SnAlAgSc [Pmmm] was studied in PBEsol, where its lowest optical phonon at the zone centre (negative if imaginary) equals 70.73 cm⁻¹.
Ca2PdGa3 [Fmmm] was studied in PET-OMat-S (machine-learned potential), where its lowest optical phonon at the zone centre (negative if imaginary) equals -72.84 cm⁻¹.
In7P3As3Sb [Imm2] was studied in PBEsol, where its lowest optical phonon at the zone centre (negative if imaginary) equals 31.05 cm⁻¹.
Cu2NiTi [F-43m] was studied in MACE-MPA-0 (machine-learned potential), where its lowest optical phonon at the zone centre (negative if imaginary) equals 133.7 cm⁻¹.
Within EAM (force field), NiPt3Fe4 [Pmmm] is found to have a lowest optical phonon at the zone centre (negative if imaginary) of 87.79 cm⁻¹.
Within PBEsol, PtIrCu2Al2 [Fmm2] is found to have a lowest optical phonon at the zone centre (negative if imaginary) of -125.4 cm⁻¹.
Ni9Pt2Co [P4/mmm] was studied in MACE-MPA-0 (machine-learned potential), where its lowest optical phonon at the zone centre (negative if imaginary) equals 83.62 cm⁻¹.
Within MACE-MPA-0+D3(BJ) (machine-learned potential), C10H4Cl4N2O2 [C2/c] (at 1.5 GPa) is found to have a lowest optical phonon at the zone centre (negative if imaginary) of 31.64 cm⁻¹.
Within PET-OMAD-S (machine-learned potential), Cd5S2SeTe2 [Cm] is found to have a lowest optical phonon at the zone centre (negative if imaginary) of 29.93 cm⁻¹.
Ga3InAs3Sb [P3m1] was studied in PET-OMAD-S (machine-learned potential), where its lowest optical phonon at the zone centre (negative if imaginary) equals 36.26 cm⁻¹.
Within PET-OMAD-S (machine-learned potential), Ru2BaAsP [I4mm] is found to have a lowest optical phonon at the zone centre (negative if imaginary) of 82.92 cm⁻¹.
TaLaSn2O6 [R-3] was studied in PBEsol, where its lowest optical phonon at the zone centre (negative if imaginary) equals 36.59 cm⁻¹.
TePCl [P3m1] was studied in PBEsol+D3, where its lowest optical phonon at the zone centre (negative if imaginary) equals 121.6 cm⁻¹.
SnPdU [P6/mmm] was studied in PBEsol, where its lowest optical phonon at the zone centre (negative if imaginary) equals 73.77 cm⁻¹.
Rb2CdGeO4 [I-4] was studied in MACE-MPA-0 (machine-learned potential), where its lowest optical phonon at the zone centre (negative if imaginary) equals 53.51 cm⁻¹.
Within HSE06+D3(BJ), Nb2CSe2 [R-3m] (initialized in the R-3m phase) is found to have a lowest optical phonon at the zone centre (negative if imaginary) of 118.2 cm⁻¹.